DFT-LDA run on CdZn3S4 (space group Amm2), (001)-plane biaxial strain: +0.8% finished: volume = 20.0 Å3/atom